Relaxed structures from a DFT study of the reaction Al(CH3)2Cl* → Al(CH3)Cl* + CH3* on Al-terminated Al3Ta(110) precovered with 7.2 Br per nm²

They can include metastable forms and reference structures, such as a clean host or a free molecule. Learned potentials proposed many of the starting structures, and made any amorphous part.

A slab (Al66Br10Ta18), relaxed in rev-vdW-DF2 with the first 48 atoms held:
94
Lattice="10.8783 0 0 -2.7196 12.8247 0 0 0 27.5" pbc="T T F"
Al 1.36 2.138 6
Al 4.079 2.138 6
Al 6.799 2.138 6
Al 9.518 2.138 6
Al -1.36 6.412 6
Al 1.36 6.412 6
Al 4.079 6.412 6
Al 6.799 6.412 6
Al -1.36 10.687 6
Al 1.36 10.687 6
Al 4.079 10.687 6
Al 6.799 10.687 6
Al 0 0 7.36
Ta 2.72 0 7.36
Al 5.439 0 7.36
Ta 8.159 0 7.36
Ta 0 4.275 7.36
Al 2.72 4.275 7.36
Ta 5.439 4.275 7.36
Al 8.159 4.275 7.36
Al 0 8.55 7.36
Ta 2.72 8.55 7.36
Al 5.439 8.55 7.36
Ta 8.159 8.55 7.36
Al 1.36 2.138 8.72
Al 4.079 2.138 8.72
Al 6.799 2.138 8.72
Al 9.518 2.138 8.72
Al -1.36 6.412 8.72
Al 1.36 6.412 8.72
Al 4.079 6.412 8.72
Al 6.799 6.412 8.72
Al -1.36 10.687 8.72
Al 1.36 10.687 8.72
Al 4.079 10.687 8.72
Al 6.799 10.687 8.72
Ta 0 0 10.079
Al 2.72 0 10.079
Ta 5.439 0 10.079
Al 8.159 0 10.079
Al 0 4.275 10.079
Ta 2.72 4.275 10.079
Al 5.439 4.275 10.079
Ta 8.159 4.275 10.079
Ta 0 8.55 10.079
Al 2.72 8.55 10.079
Ta 5.439 8.55 10.079
Al 8.159 8.55 10.079
Al 1.315 2.121 11.4
Al 4.053 2.149 11.446
Al 6.789 2.148 11.425
Al 9.483 2.131 11.429
Al -1.32 6.384 11.395
Al 4.066 6.42 11.407
Al 6.801 6.412 11.423
Al -1.363 10.684 11.397
Al 1.38 10.702 11.435
Al 4.107 10.721 11.45
Al 1.364 6.381 11.632
Al 6.803 10.702 11.584
Ta 2.68 0.01 12.71
Ta 5.411 4.288 12.732
Ta 8.208 8.528 12.739
Ta 8.118 0.066 12.773
Ta -0.06 4.174 12.757
Ta 2.752 8.582 12.794
Al 10.845 0.01 12.886
Al 5.476 8.567 12.95
Al 5.403 0.064 12.98
Al 2.696 4.23 12.957
Al 8.122 4.247 12.965
Al 0.038 8.531 12.963
Al 9.411 6.436 13.972
Al 1.371 2.068 14.11
Al 4.061 6.374 14.068
Al 6.757 6.373 14.124
Al -1.374 10.733 14.053
Al 3.918 10.65 14.134
Al 1.259 10.794 14.144
Al 9.473 2.126 14.248
Al 6.735 2.176 14.155
Al 4.048 2.139 14.251
Al 1.902 7.777 15.204
Al 7.451 9.261 15.153
Br 0.14 5.328 15.336
Br 5.844 11.552 15.296
Br 0.214 1.645 16.23
Br 2.488 11.384 16.212
Br 7.726 2.731 16.299
Br 3.408 6.148 16.437
Br -1.977 10.747 16.518
Br 3.909 2.274 16.591
Br 6.659 7.669 16.717
Br 0.617 8.386 17.024
